| crystal | case | method | remark | result |
|---|---|---|---|---|
| parallel bilayer of GaS with its upper layer shifted 1/6 of the cell's long diagonal from AbbA AbbA stacking | at -4% biaxial strain, sites lettered from the bottom, anions in capitals, AbbA BccB is at 1/3 | r²SCAN+rVV10 | not checked against measurements | energy relative to AbbA BccB stacking 32.54 meV per unit cell; interlayer spacing between the facing atomic planes 3.545 Å; electrostatic potential step (vacuum above minus below) -1.6 mV |
| bilayer of GaSe-type GaInS2 (S-In-Ga-S from the bottom) on GaSe in AbbA AbbA stacking | sites lettered from the bottom, anions in capitals, strained to a common lattice | HSE06-D3(BJ) on r²SCAN+rVV10 geometries | not checked against measurements; sensitive to the layer spacing, which this method didn't relax | energy relative to AbbA BccB stacking 103.55 meV per unit cell |